Computed values

We ran rev-vdW-DF2//r²SCAN+rVV10 on the etch step (*NH)2(*O)SiF + H(g) → (*NH)(*O)SiHF + *NH• (H• breaking the Si-N back bond, from the Si side; NH in place of two of the site's O neighbours) on α-cristobalite SiO2(101) with 4.9 single silanols per nm² (1.63 nm² cell) (remark: r2SCAN+rVV10 missed its lab check on barriers; semilocal DFT tends to lower or remove radicals' barriers; the product is barely a minimum) and found that its reverse activation energy is 0.02 eV. We ran rev-vdW-DF2//r²SCAN+rVV10 on the etch step CH3F(g) → CH3 (on 1 O) + F (on 1 Ti) (CH3F breaking its C-F bond) on unmodified anatase TiO₂(001) (cell area 1.28 nm²) (remark: not checked against measurements; a higher saddle may lie on the way; the saddle covers only a later part of the step; the saddle covers only part of the step) and found that its reverse activation energy is 2.94 eV. We ran RPBE//r²SCAN+rVV10 on the etch step *NbOF2 + *F → NbOF3(g) (the Nb is an adatom, and takes F from the terrace) on Nb(110) with 0.8×10¹⁴ cm⁻² F adsorbed on the terrace (cell area 1.23 nm²) (remark: not checked against measurements; the saddle may be that of another motion) and found that its ETS − E_products(ads) is -0.10 eV. We ran HSE on a Si dangling bond (backed by three Si, a model of the Pb1 centre) near the interface of SiO2 on Si(001) (model 3) (1.0 Å into the Si from interface 1, total charge +1, reaction: Si-H → bare Si + H in a nearby bond) (remark: one path at one site in one model; this method missed its lab check) and found that its reverse activation energy is 0.51 eV. When a dangling bond on a Si atom with two Si-Ge bonds and one Si-O bond near the interface of a HfO₂/SiO₂ gate stack on Si₀.₇₅Ge₀.₂₅(001) pseudomorphically strained to Si (0.4 Å into the Si0.75Ge0.25 from interface 4, the lower (001) face of Si0.75Ge0.25 against SiO2, total charge 0, reaction: Si• + NH3 → Si-NH2 + H) is calculated with HISS (remark: one path at one site in one model; the bonds that change differ from those named; the end was held apart, and is no minimum; the released atom ends up bonded, not free; a doubtful saddle; no saddle lies above both ends; not checked against measurements), the reverse activation energy is 0.00 eV. We ran HISS on a regular Al-O bond near the interface of amorphous Al2O3 on β-Ga2O3(-201) (1.7 Å into the amorphous Al2O3 from interface 1, total charge 0, reaction: among the atoms of Al-O + H2, a step that breaks Al-O and forms Al-H) (remark: one path at one site in one model; a more direct path may be much lower; an end point may not be fully relaxed; not checked against measurements) and found that its reverse activation energy is 0.52 eV. When oxygen vacancy (V_O) close to the interface between amorphous Al₂O₃ and amorphous InGa₃Zn₂O₈ (2.0 Å into the amorphous Al2O3 from interface 1, total charge +1, reaction: H in the O vacancy → the vacancy + H on a nearby anion) is calculated with HSE (remark: one path at one site in one model; the products have a lower arrangement; not checked against measurements), the reverse activation energy is 0.95 eV and the reaction energy is 1.44 eV. When the etch step (*Si)2(*SiH)Si(OH) + HF(g) + HF(g) → (*Si)2(*SiH)SiF + HF(g) + H2O(g) (HF replacing OH, with a second HF as the proton's relay) on OH,H-co-terminated Si(100)-(2×1), one OH and one H per dimer, with same-side placement of every OH in the row (cell area 1.18 nm²) is calculated with ωB97M-V//r²SCAN+rVV10 (remark: r2SCAN+rVV10 missed its lab check on barriers; a barrierless path may exist; a higher saddle may lie on the way; the saddle covers only a later part of the step; the saddle covers only part of the step), the ETS − E_products(ads) is 0.58 eV. We ran HSE on an N dangling bond (backed by two Si) near the interface of nitrided SiO2 on Si0.75Ge0.25(110) strained to Si (0.3 Å into the amorphous SiO2 from interface 2, total charge 0, reaction: N-H → bare N + H in a nearby bond) (remark: one path at one site in one model; the atom ends bonded to another, not bare; the bonds that change differ from those named; not checked against measurements) and found that its reverse activation energy is 2.46 eV and its reaction energy is 0.73 eV. When a regular O atom near the interface of amorphous SiO2 on β-Ga2O3(-201) (1.3 Å into the amorphous SiO2 from interface 2, total charge +1, reaction: among the atoms of O-H, a step that breaks Ga-O, Ga-O and O-H and forms O-H) is calculated with HISS (remark: one path at one site in one model; a more direct path may be much lower; the products have a lower arrangement; not checked against measurements), the reverse activation energy is 0.20 eV. When a near-interface Si dangling bond with three Si back-bonds at Al₂O₃/Si(001) (0.5 Å into the Si from interface 2, the lower (001) face of Si against Al2O3, total charge 0, reaction: Si• + HF → Si-F + H) is calculated with r²SCAN (remark: one path at one site in one model; the released atom ends up bonded, not free; an end point may not be fully relaxed; more than one step, with one saddle converged; the path dips below its end; the products have a lower arrangement; not checked against measurements), the reverse activation energy is 0.48 eV. We ran HISS on a regular Zn-O bond near the interface of amorphous HfO2 on amorphous InGaZn4O7 (0.2 Å into the amorphous HfO2 from interface 1, total charge 0, reaction: among the atoms of Zn-O + H2O, a step that breaks O-Hf and O-H and forms Ga-O, Zn-O, Zn-O, O-Hf and O-H) (remark: one path at one site in one model; a more direct path may be much lower; an end point may not be fully relaxed; the products have a lower arrangement; not checked against measurements) and found that its reverse activation energy is 0.34 eV. When the ligand transfer F* + Si(CH3)3(NMe2) → NMe2* + SiF(CH3)3, which hands NMe2 to a top Zn atom (originally bonded to 4 F and 1 O) on fluorinated wurtzite ZnO(10-10), with 11.9 F per nm² (1.34 nm² cell) is calculated with r²SCAN+rVV10 (remark: this method missed its lab check on barriers; a higher saddle may lie on the way; a spin crossing wasn't calculated; its electronic state is in doubt; the barrier may be largely the molecule's release from another site; the path was followed in a higher electronic state; the surface is metastable, as it has a lower form), the ETS − E_products(ads) is 0.52 eV. When the etch step (*N)SiF3 + PF5(g) → *N(PF4) + SiF4(g) (PF5 breaking the last Si-N back bond; once the site has reacted with 2 HF; the site also has a dative bond) on β-Si₃N₄(0001) with a NH₂ coverage of 6.0 nm⁻² and a NH coverage of 6.0 nm⁻² (cell area 1.50 nm²) is calculated with ωB97M-V//r²SCAN+rVV10 (remark: r2SCAN+rVV10 missed its lab check on barriers; a higher saddle may lie on the way; other bonds change too; the by-product is still bonded; the reference surface relaxed to a lower form), the ETS − E_products(ads) is 1.36 eV. When Si dangling bond back-bonded to two Si and one O near the HfO₂/Si(001) interface (0.4 Å into the Si from interface 1, the upper (001) face of Si against HfO2, total charge 0, reaction: Si• + H2O → Si-OH + H) is calculated with HISS (remark: one path at one site in one model; the released atom ends up bonded, not free; an end point may not be fully relaxed; more than one step, with one saddle converged; not checked against measurements), the reverse activation energy is 0.95 eV. When a regular Al-O bond near the interface of amorphous Al2O3 on amorphous In3GaZn2O8 (2.8 Å into the amorphous Al2O3 from interface 2, total charge 0, reaction: Al-O + H2 → Al-H + H-O) is calculated with HISS (remark: one path at one site in one model; the products have a lower arrangement; not checked against measurements), the reverse activation energy is 0.14 eV and the reaction energy is 0.44 eV. When the reaction O-H* + O-SiMe2(NMe2)* → (O)2SiMe2* + HNMe2 (later ligand exchange; following O-H* + SiMe2(NMe2)2 → O-SiMe2(NMe2)* + HNMe2; the grafted Si is bonded to one O of the surface) on amorphous InGaZnO₄ with 6.9×10¹⁴ OH/cm² (surface supercell of 1.16 nm²) is calculated with RPBE//r²SCAN+rVV10 (remark: r2SCAN+rVV10 missed its lab check on barriers; a higher saddle may lie on the way; may be largely strain; one patch of a glass that a learned potential made; other bonds change too; the saddle covers only part of the step), the barrier for the back reaction of the adsorbed products is 0.34 eV and the overall energy barrier including desorption (largest rise from any state to a later one) is 1.48 eV. We ran HISS on an N vacancy near the interface of Si3N4 on Si(001) (2.1 Å into the amorphous Si3N4 from interface 1, total charge +2, reaction: H in the N vacancy → the vacancy + H on a nearby anion) (remark: one path at one site in one model; more than one step, with one saddle converged; the products have a lower arrangement; not checked against measurements) and found that its reverse activation energy is 1.02 eV. When the etch step (*Ge)(*GeH)(*Si)SiF + HF(g) + H2O(g) → (*GeH)(*Si)SiF2 + *GeH + H2O(g) (HF breaking the Si-Ge back bond, with H2O as the proton's relay) on Si₀.₅Ge₀.₅(100)-(2×1):H (one H per dimer atom) (scission of the 2.39 Å bond at the Si center initially coordinated by one F (1.61 Å), one Si (2.36 Å) and two Ge (2.39, 2.46 Å), 1.22 nm² cell) is calculated with r²SCAN+rVV10 (remark: this method missed its lab check on barriers; a higher saddle may lie on the way; one random arrangement of the alloy; the saddle covers only a later part of the step; the saddle covers only part of the step), the transition-state energy relative to the adsorbed products is 1.19 eV. When a Si dangling bond (backed by three Si, a centre of the Pb family) near the interface of Si4O5N2 on Si(001) (0.9 Å into the Si from interface 1, total charge +1, reaction: Si-H → bare Si + H in a nearby bond) is calculated with HSE (remark: one path at one site in one model; the products have a lower arrangement; this method missed its lab check), the reverse activation energy is 0.43 eV. When the reaction Ge2H6(g) → GeH3* + GeH3* (dissociative adsorption; GeH3 goes to the Sn atom and GeH3 to the Ge atom) at the two atoms of one dimer (bare Ge and bare Sn) on otherwise H-covered Ge(001) with a (2×1) reconstruction (surface supercell of 2.56 nm²) is calculated with HSE06-D3(BJ)//r²SCAN+rVV10 (remark: r2SCAN+rVV10 missed its lab check on barriers; a lower path may exist; other bonds change too; the product isn't quite the equation's), the reverse activation energy is 1.14 eV. When an O vacancy near the interface of amorphous SiO2 on amorphous InGaZnO4 (model 2) (6.4 Å into the amorphous InGaZnO4 from interface 2, total charge 0, reaction: the O vacancy + H2 → 2 H on its cations) is calculated with r²SCAN (remark: one path at one site in one model; not checked against measurements), the reverse activation energy is 1.21 eV. When a Si dangling bond with three O back bonds near the interface of SiO₂ on 4H-SiC{0001} polar faces (4.6 Å into the amorphous SiO2 from interface 1, the Si face, (0001), of 4H-SiC against SiO2, total charge 0, reaction: Si-H + NH3 → Si-NH2 + H2) is calculated with HSE (remark: one path at one site in one model; an end point may not be fully relaxed; more than one step, with one saddle converged; not checked against measurements), the reverse activation energy is 2.38 eV. When the reaction WF6 → WF5* + F* (dissociative adsorption) on Mo(110), with half a layer of O in threefold hollows (2×1) (1.12 nm² cell) is calculated with RPBE//r²SCAN+rVV10 (remark: r2SCAN+rVV10 missed its lab check on barriers; a structure isn't fully relaxed; other bonds change too), the reverse activation energy is 0.57 eV. When oxygen vacancy (V_O) close to the interface between amorphous ZrO₂ and amorphous SiO₂ (2.0 Å into the amorphous ZrO2 from interface 1, total charge +1, reaction: H in the O vacancy → the vacancy + H on a nearby anion) is calculated with r²SCAN (remark: one path at one site in one model; the products have a lower arrangement; not checked against measurements), the reverse activation energy is 0.34 eV and the reaction energy is 2.41 eV. We ran rev-vdW-DF2//r²SCAN+rVV10 on the reaction PH2C(CH3)3(g) → PHC(CH3)3* + H* (dissociative adsorption) at the two atoms of one dimer (bare As and bare As) on bare GaAs (001) slab with a c(4×4)β surface reconstruction (site: central dimer of a block, cell area: 1.28 nm²) (remark: r2SCAN+rVV10 missed its lab check on barriers; other bonds change too) and found that its reverse activation energy is 0.49 eV. When the etch step *AlF + *N + HF(g) + HF(g) → *AlF-F + *N-H + HF(g) (HF splitting its H-F bond over AlF and N, with a second HF as the proton's relay) on AlN(10-10), with one F on each top Al and one H on each top N (0.93 nm² cell) is calculated with RPBE//r²SCAN+rVV10 (remark: not checked against measurements; a higher saddle may lie on the way; the saddle covers only a later part of the step; the saddle covers only part of the step), the back-reaction barrier from an intermediate is 1.07 eV. We ran r²SCAN+rVV10 on the etch step (*O)SiF3 + HF(g) → *OH + SiF4(g) (HF breaking the last Si-O back bond; once the site has reacted with 2 HF; the site also has a dative bond to *NH2) on amorphous Si₂N₂O with surface concentrations [NH₂] = 1.7 nm⁻², [OH] = 3.4 nm⁻² and [NH] = 3.4 nm⁻² (at the Si that starts bonded to F at 1.64, F at 1.64, F at 1.67, N at 1.75 and O at 1.77 Å, whose 1.77 Å bond breaks, 1.18 nm² cell) (remark: this method missed its lab check on barriers; a higher saddle may lie on the way; its edge-sharing tetrahedra may be unusually reactive; one patch of a glass that a learned potential made; one site of one small amorphous model; other bonds change too; the reference surface relaxed to a lower form; the saddle covers only a later part of the step; the saddle covers only part of the step; the surface is metastable, as it has a lower form) and found that its transition-state energy relative to the adsorbed products is 1.61 eV. When the reaction SiH2Cl* + H* → SiH2* + HCl(g) (elimination from an adsorbed fragment; the group's Cl leaves with the other site's H) at neighbouring atoms of two dimers in one row (Ge-SiH2Cl and Ge-H) on otherwise H-covered Ge(001) with a (2×1) reconstruction (surface supercell of 2.56 nm²) is calculated with RPBE//r²SCAN+rVV10 (remark: not checked against measurements; the path's product lies well above the lowest), the barrier for the back reaction of the adsorbed products is 0.00 eV and the overall energy barrier including desorption (largest rise from any state to a later one) is 2.49 eV. When oxygen vacancy (V_O) close to the interface between amorphous HfO₂ and amorphous SiO₂ (5.4 Å into the amorphous SiO2 from interface 1, total charge 0, reaction: Si-Si + H2 → Si-H + H-Si) is calculated with r²SCAN+rVV10 (remark: one path at one site in one model; the products have a lower arrangement; not checked against measurements), the reverse activation energy is 1.71 eV and the reaction energy is 1.55 eV. When host O atom near the interface of a-Al₂O₃ on a-InGaZnO₄ (3.8 Å into the amorphous InGaZnO4 from interface 1, total charge +1, reaction: O-H → H on another O, sought towards the channel's middle) is calculated with HSE (remark: one path at one site in one model; not checked against measurements), the reverse activation energy is 1.16 eV. We ran r²SCAN on an N vacancy close to the Si₃N₄/GaN interface for the two polar orientations of GaN (1.4 Å into the GaN from interface 1, the Ga face, (0001), of GaN against Si3N4, total charge +1, reaction: the N vacancy + H2 → 2 H on its cations) (remark: one path at one site in one model; not checked against measurements) and found that its reverse activation energy is 1.98 eV.